PBEsol on HSE06 geometries predicts that a F–vacancy defect pair (FO–VIn) in bixbyite indium oxide (charge -1, spin 1/2, on the In site with 6 O at a mean 2.19 Å, about C1 symmetry, nucleus: In with 6 O at 2.08 to 2.22 Å, 2.17 Å from the atom with the most spin) (remark: this charge is never the stable one; the isotropic part lacks core polarization) has an isotropic hyperfine coupling constant a_iso for ¹¹⁵In of -116 MHz and an axial hyperfine parameter b for indium-115 (with A∥ = a + 2b) of -2.46 MHz.
PBEsol on HSE06 geometries gives Au on Ga's site in InGaZnO4 (P2/m) (Ga and Zn ordered in rows, charge +1, spin 1/2, about Cs symmetry, nucleus: In with 6 O at 2.13 to 2.23 Å, 4.85 Å from the atom with the most spin, mean of 2 alike) (remark: the isotropic part lacks core polarization) an isotropic hyperfine coupling constant a_iso for ¹¹⁵In of -6.15 MHz and an axial hyperfine parameter b for indium-115 (with A∥ = a + 2b) of 0.33 MHz.